Computed values

amorphous Ge24As15S32Te29 was studied in r²SCAN+rVV10 (remark: a learned potential made the glass), where its mean Z*_As equals 0.86 e, its mean Z*_Ge equals 2.37 e, its mean Z*_S equals -1.66 e and its mean Z*_Te equals -0.60 e.